1. BaNb₂Co₂As₄ in Amm2, orthorhombic: DFT (r2SCAN) density 6.60 g/cc, formation energy with respect to competing phases 113 meV atom⁻¹, cohesive energy 4.57 eV/atom, density of states at the Fermi energy 0.52 per eV per atom
2. YAg3PdO4 in C2/m: DFT (r2SCAN) density 7.06 g/cc, formation energy with respect to competing phases 107 meV atom⁻¹, cohesive energy 4.37 eV/atom
3. CrNb₁₁N₆ in Cm, monoclinic: DFT (r2SCAN) density 8.06 g/cc, formation energy with respect to competing phases 53 meV atom⁻¹, cohesive energy 6.69 eV/atom, density of states at the Fermi energy 0.41 per eV per atom
4. Li4AgO3 in Pmmm: DFT (r2SCAN) density 3.88 g/cc, formation energy with respect to competing phases 71 meV atom⁻¹, cohesive energy 3.71 eV/atom
5. PbAu₂O₃(O₂) in P1̄, triclinic: r2SCAN+rVV10 density 10.10 g/cc, formation energy with respect to competing phases 138 meV atom⁻¹, cohesive energy 3.54 eV/atom
6. Ba4CoS5 in Pnma: DFT (r2SCAN) density 4.36 g/cc, formation energy with respect to competing phases 44 meV atom⁻¹, cohesive energy 4.77 eV/atom
7. WBO4 in I41/amd: DFT (r2SCAN) density 8.09 g/cc, formation energy with respect to competing phases 104 meV atom⁻¹, cohesive energy 6.52 eV/atom
8. Ta13Sn3 in Pmmm: DFT (r2SCAN) density 15.20 g/cc, cohesive energy 7.17 eV/atom, density of states at the Fermi energy 0.982 per eV per atom
9. SrMg2Ge in P42/mmc: DFT (r2SCAN) density 2.95 g/cc, formation energy with respect to competing phases 200 meV atom⁻¹, cohesive energy 2.55 eV/atom, density of states at the Fermi energy 0.34 per eV per atom
10. ScRuN in P3, trigonal: DFT (r2SCAN) density 7.24 g/cc, formation energy with respect to competing phases 124 meV atom⁻¹, cohesive energy 6.37 eV/atom, density of states at the Fermi energy 0.34 per eV per atom
11. Sr₂MnAuTe₂F₃ in R3̄m, rhombohedral: r2SCAN+rVV10 density 6.18 g/cc, formation energy with respect to competing phases 94 meV atom⁻¹, cohesive energy 4.50 eV/atom
12. KSiC₁₁NF₆ in Pm, monoclinic: r2SCAN+rVV10 density 2.41 g/cc, formation energy with respect to competing phases 46 meV atom⁻¹, cohesive energy 6.32 eV/atom